DFT results

C (space group Fd-3m), Ni on C's site, charge 0, spin 1, about C3v symmetry, nucleus: C with 4 C at 1.54 to 1.56 Å, 2.94 Å from the atom with the most spin, mean of 3 alike by r2SCAN on HSE06 geometries (remark: in a test radical the isotropic part was over 25% off the all-electron value) => isotropic ¹³C hyperfine coupling a 5.01 MHz, axial ¹³C hyperfine coupling b (A∥ = a + 2b) -0.50 MHz
4H-SiC (space group P63mc), Ga on Si's site next to vanadium (V, which isn't a vacancy) on Si's site, 4H polytype, charge -1, spin 1/2, on the hexagonal site of Si and the quasi-cubic site of Si, about Cs symmetry, nucleus: C with 3 Si at 1.86 to 1.88 Å and 1 V at 1.98 Å, 1.98 Å from the atom with the most spin by r2SCAN on HSE06 geometries (remark: in a test radical the isotropic part was over 25% off the all-electron value) => isotropic ¹³C hyperfine coupling a -16.1 MHz, axial ¹³C hyperfine coupling b (A∥ = a + 2b) -1.09 MHz